First-principles data

B on Si's site at the 90° Shockley partial in Si (Fd-3m) (Burgers vector 1/6⟨112⟩, line along ⟨110⟩, glide plane (111), core structure: glide set, with the single-period reconstruction, one defect per 15.4 Å of line) was studied in DFT-r2SCAN, where its shortest interatomic distance to B at the core in charge state -1 equals 2.02 Å, its Löwdin charge on B at the dislocation core in charge state -1 equals -0.81 e, its separation between the most favourable binding site and the centre of the dislocation core in charge state -1 equals 3.7 Å and its excess Voronoi volume of its most stable site in the clean dislocation core, for charge state -1 equals -6.1 %.